First-principles data

Within GGA-PBEsol, WInO4 (space group P21/c) is found to have an average DOS within approximately ±0.4 eV of the Fermi level of 0.397 states/eV per atom.
Sn substituting for V in Sr2VN3 (space group C2/c) (1 in 4) was studied in r²SCAN, where its net spin magnetization integrated over the cell equals 1 Bohr magnetons and its largest atomic spin magnetic moment equals 0.257 Bohr magnetons.
The (11-20) surface of TaRuGe (space group P-6m2) (10.6 Å film) was studied in GGA-PBEsol, where its average DOS within approximately ±0.2 eV of the Fermi level equals 0.836 states/eV per atom.
Within r²SCAN, the Cd4ZnSTe4 (100) surface (space group Imm2) (8.9 Å film) (remark: doubtful: the cells may differ in a second way, such as a distortion that only some of them made, so their differences needn't come from the stated change) is found to have an ionisation energy of 5.5 eV.
Within GGA-PBEsol, the (001) surface of Ta2Mo2C3 (space group C2/m) (5.2 Å film) is found to have an average DOS within approximately ±0.2 eV of the Fermi level of 0.540 states/eV per atom.
Within optB88-vdW, Zr substituting for Y in YZnNiGe2 (space group I-4m2) (1 in 5) (remark: doubtful: it includes the strain energy of another functional's geometry) is found to have a ΔE_sub of 1.3 eV.
the Co3Ni (001) surface (space group Pmmn) (12.8 Å film) was studied in EAM (force field), where its E_surf equals 2.8 J/m2.
A neutral Au vacancy defect (5-fold site) in Sr2MgAu3Ga4 (space group P-4m2) (30-atom cell, from the pure elements) was studied in GGA-PBEsol, where its energy of formation equals 1.6 eV.